First-principles data

Task: estimate the harmonic transition-state theory on optB88-vdW//rev-vdW-DF2 result for BHF(a) → BF(a) + H(a) on the Ir(100) facet (remark: the same calculation in rev-vdW-DF2 missed its lab check on barriers; the saddle is mainly another motion than the bond's breaking).
Answer: log10 of the forward rate constant in s⁻¹ at 200 °C 12.1, log10 of the forward rate constant in s⁻¹ at 300 °C 12.1, log10 of the forward rate constant in s⁻¹ at 400 °C 12.1 and log₁₀(k_−1/s⁻¹), reverse step, per site with θ = 1 for each reacting adsorbate, T = 300 °C -1.1

Task: estimate the harmonic transition-state theory on optB88-vdW//rev-vdW-DF2 result for splitting of CHCC(O)CHCHCC* into co-products CCCHCHCO* and CHC* on the (100) face of rhodium (remark: the same calculation in rev-vdW-DF2 missed its lab check on barriers).
Answer: log10 of the forward rate constant in s⁻¹ at 200 °C 5.4, log10 of the forward rate constant in s⁻¹ at 300 °C 6.8, log10 of the forward rate constant in s⁻¹ at 400 °C 7.8 and log₁₀(k_−1/s⁻¹), reverse step, per site with θ = 1 for each reacting adsorbate, T = 300 °C 1.4

Q: What does harmonic transition-state theory on rev-vdW-DF2 give for the reaction MoCp2Cl2* → MoCpCl2* + (Cp)* on Mo(110) precovered with 11.4 H per nm² (surface cell area 1.75 nm²) (remark: this method missed its lab check on clean surfaces' barriers; an adsorbed state may be short-lived; DFT didn't follow the whole path; may be too fast, as any rise to the separated fragments isn't counted)?
A: The log10 of the forward rate constant in s⁻¹ at 200 °C is -1.2, the log10 of the forward rate constant in s⁻¹ at 300 °C is 1.2 and the log10 of the forward rate constant in s⁻¹ at 400 °C is 2.8.

Task: estimate the harmonic transition-state theory on RPBE//rev-vdW-DF2 result for the reaction Ru(cod)(CO)3* → Ru(cod)(CO)2* + CO* on Ru(0001) precovered with 7.5 CO per nm² (1.59 nm² cell, cod: 1,5-cyclooctadiene) (remark: a ligand is bound by another atom than usual; may be too fast, as any rise to the separated fragments isn't counted; the reactant is unbound in this method, so this means little).
Answer: log10 of the forward rate constant in s⁻¹ at 200 °C 13.0, log10 of the forward rate constant in s⁻¹ at 300 °C 13.1 and log10 of the forward rate constant in s⁻¹ at 400 °C 13.1